{"compound": "Zr2O", "system": "(010) slab, around 8 angstroms thick, outermost zirconium swapped out for hafnium", "method": "PBEsol+U", "work function [eV]": 3.97}
{"compound": "ScNiAlN", "space_group": "P4/nmm", "system": "(100) face, 9.9 Å thick film", "method": "DFT (LDA)", "work function [eV]": 3.74}
{"compound": "FeCo3Pd3", "space_group": "Imm2", "system": "(100) face, 5.3 Å thick film", "method": "DFT (LDA)", "work function [eV]": 4.50}
{"compound": "MgZr2Mo", "space_group": "P4/mmm", "system": "(110) face, 4.8 Å thick film", "method": "r2SCAN+SOC", "work function [eV]": 3.83}